tetragonal CaZrSb (P4/nmm) by r2SCAN+SOC -> volume 26.8 Å³/atom